Computed values

When an interstitial H atom (H(i)) in wurtzite BeO in P63mc, hexagonal (M_tot = 1 μ_B at q = 0, M_tot = 0 μ_B at q = -1) is calculated with HISS (remark: one charge is never the lowest (negative U)), the ΔQ in the one-dimensional configuration coordinate diagram (0/-1) is 1.51 amu^½ Å and the maximum displacement of any atom between the q = 0 and q = -1 geometries is 0.22 Å.